CO/Ir(111); optB88-vdW//rev-vdW-DF2 (remark: the same calculation in rev-vdW-DF2 missed its lab check on binding energies); ΔG_ads (harmonic approximation, 200 °C, 10 Pa): -0.96 eV; ΔG_ads (harmonic approximation, 300 °C, 10 Pa): -0.73 eV; ΔG_ads (harmonic approximation, 400 °C, 10 Pa): -0.50 eV